Computed values

Calculations on neutral Sc on the Pt site (ScPt) (14-fold site) in Mg2Sc2Pt3 (R-3m, #166) (49-atom cell) with HSE06 yield an average DOS within approximately ±0.4 eV of the Fermi level of 0.426 states/eV per atom.

Calculations on Cu11Al (P-62m, #189) with HSEsol yield an average DOS within approximately ±0.4 eV of the Fermi level of 0.231 states/eV per atom.

Calculations on a substitutional Au impurity at the Pd site (AuPd) in ScPtPdNi (Pmmm, #47) (1 in 8) with r2SCAN yield an average DOS within approximately ±0.4 eV of the Fermi level of 0.591 states/eV per atom, a spin polarisation in the vicinity of the Fermi level of -50.94 %, a total spin moment ms of the cell of 3.776 μ_B and a maximum atom-resolved spin moment of 0.489 μ_B.

With PBEsol, we obtain for SrIrNiZn (R3m, #160) an average DOS within approximately ±0.4 eV of the Fermi level of 0.668 states/eV per atom.

With r²SCAN+SOC, we obtain for a neutral Pd-site vacancy (VPd) in Ca3Pd2 (P4/mbm, #127) (30-atom cell) an average DOS within approximately ±0.4 eV of the Fermi level of 0.461 states/eV per atom.

With OFR2, we obtain for a neutral Ti-site vacancy (VTi) in Ti2RuPt5 (Pbam, #55) (32-atom cell) an average DOS within approximately ±0.4 eV of the Fermi level of 0.649 states/eV per atom.

Calculations on a substitutional Sb impurity at the Sn site (SbSn) (6-fold site) in Co3Sn2 (C2/m, #12) (1 in 12) with r2SCAN (remark: doubtful) yield an average DOS within approximately ±0.4 eV of the Fermi level of 0.580 states/eV per atom, a spin polarisation in the vicinity of the Fermi level of -39.43 % and a total spin moment ms of the cell of 27.9 μ_B.

Calculations on a substitutional Zn impurity at the Ru site (ZnRu) in ruthenium diboride (Pmmn, #59) (1 in 8) with HSE06 yield an average DOS within approximately ±0.4 eV of the Fermi level of 0.150 states/eV per atom.

With MS-B86bl, we obtain for a substitutional Hf impurity at the Ti site (HfTi) (site 1 of 2) in NbWTi2O8 (Pmmm, #47) (1 in 6) an average DOS within approximately ±0.4 eV of the Fermi level of 0.508 states/eV per atom.

Calculations on the neutral C interstitial (C_i) in TiNb2WAl12 (Cmm2, #35) (48-atom cell) with LAK yield an average DOS within approximately ±0.4 eV of the Fermi level of 0.191 states/eV per atom.

With r2SCAN, we obtain for Zn substituting for Ni in NiCuGa4 (Fmmm) (1 in 4) an average DOS within approximately ±0.4 eV of the Fermi level of 0.384 states/eV per atom.

Calculations on Pt3Ag (P-6m2, #187) with HSE12s yield an average DOS within approximately ±0.4 eV of the Fermi level of 0.683 states/eV per atom.

Calculations on Hf3TiC3N (Amm2, #38) with TPSS yield an average DOS within approximately ±0.4 eV of the Fermi level of 0.203 states/eV per atom.

Calculations on Lu substituting for Y (next to 6 Zn) in YZnSn (P63/mmc) (1 in 12) with mBEEF yield an average DOS within approximately ±0.4 eV of the Fermi level of 0.180 states/eV per atom.

Calculations on TiNbC (R3m) with mBEEF yield an average DOS within approximately ±0.4 eV of the Fermi level of 0.679 states/eV per atom.

Calculations on niobium(IV) selenide (P-6m2, #187) with LDA yield an average DOS within approximately ±0.4 eV of the Fermi level of 0.760 states/eV per atom.

Calculations on Ti4MnSe8 (R-3m, #166) with PBEsol (remark: doubtful) yield an average DOS within approximately ±0.4 eV of the Fermi level of 0.521 states/eV per atom and a spin polarisation in the vicinity of the Fermi level of 1.97 %.

Calculations on PdCu4Sb (F-43m) with rev-vdW-DF2 yield an average DOS within approximately ±0.4 eV of the Fermi level of 0.418 states/eV per atom.

With optB88-vdW, we obtain for I substituting for Te (site 3 of 3) in Au2GaTe3 (Cc) (1 in 18) an average DOS within approximately ±0.4 eV of the Fermi level of 0.373 states/eV per atom.

With SCAN+rVV10, we obtain for Ir substituting for In (6-fold site) in Ni2In3 (P-3m1) (1 in 18) an average DOS within approximately ±0.4 eV of the Fermi level of 0.461 states/eV per atom.

With PBEsol, we obtain for Ti2NiAl3 (P63/mmc, #194) an average DOS within approximately ±0.4 eV of the Fermi level of 0.926 states/eV per atom, a spin polarisation in the vicinity of the Fermi level of -7.08 % and a maximum atom-resolved spin moment of 0.496 μ_B.

With LDA, we obtain for Cr3Si-type V3Pt an average DOS within approximately ±0.4 eV of the Fermi level of 1.243 states/eV per atom.

With AM05, we obtain for RuNiAl2 (P4/mmm, #123) an average DOS within approximately ±0.4 eV of the Fermi level of 0.280 states/eV per atom.

With WC, we obtain for Fe6CoPd (R-3m) an average DOS within approximately ±0.4 eV of the Fermi level of 0.889 states/eV per atom, a spin polarisation in the vicinity of the Fermi level of -30.20 % and a maximum atom-resolved spin moment of 2.687 μ_B.